DFT results

AlNi6Si (space group P4/mmm, #123)
functional: revTPSS
remark: doubtful
near-Fermi-level density of states (DOS, window half-width ≈ 0.4 eV): 0.706 states/eV per atom

PtCu (space group P3m1)
functional: DFT-LDA
near-Fermi-level density of states (DOS, window half-width ≈ 0.4 eV): 0.574 states/eV per atom

Al3GaTi4 (space group Cmmm, #65)
functional: DFT (PBE)
near-Fermi-level density of states (DOS, window half-width ≈ 0.4 eV): 0.830 states/eV per atom

C2GePb3 (space group P3m1, #156), neutral Ge vacancy (VGe), 24-atom cell
functional: PBEsol+D3(BJ)
near-Fermi-level density of states (DOS, window half-width ≈ 0.4 eV): 0.277 states/eV per atom

hexagonal nickel monotelluride, Cu incorporated on the Ni sublattice (CuNi), under +0.5% of biaxial strain in the (0001) plane, 1 in 16
functional: DFT (PBEsol)
near-Fermi-level density of states (DOS, window half-width ≈ 0.4 eV): 0.611 states/eV per atom

ScSbSeTe2 (space group R3m), under -1% of biaxial strain in the (0001) plane (on the ordered crystal's own axes)
functional: DFT (PBE)
remark: doubtful
near-Fermi-level density of states (DOS, window half-width ≈ 0.4 eV): 0.058 states/eV per atom

CHf2N (space group P-3m1, #164)
functional: DFT (r2SCAN)
near-Fermi-level density of states (DOS, window half-width ≈ 0.4 eV): 0.273 states/eV per atom

Co9MoNb2 (space group R3m, #160)
functional: DFT (PBEsol)
near-Fermi-level density of states (DOS, window half-width ≈ 0.4 eV): 0.988 states/eV per atom

MoNbRuTi (space group F-43m, #216), neutral Ru-on-Ti antisite defect (RuTi), 32-atom cell
functional: DFT (PBEsol)
near-Fermi-level density of states (DOS, window half-width ≈ 0.4 eV): 0.789 states/eV per atom

ReMo2O9 (space group P-3m1)
functional: DFT (PBEsol)
near-Fermi-level density of states (DOS, window half-width ≈ 0.4 eV): 0.136 states/eV per atom

La3Al11 (space group C2/m), neutral Al vacancy (10-fold site), 28-atom cell
functional: AM05
near-Fermi-level density of states (DOS, window half-width ≈ 0.4 eV): 0.374 states/eV per atom

Ga2In2K (space group I4/mmm, #139)
functional: DFT (PBE)
near-Fermi-level density of states (DOS, window half-width ≈ 0.4 eV): 0.315 states/eV per atom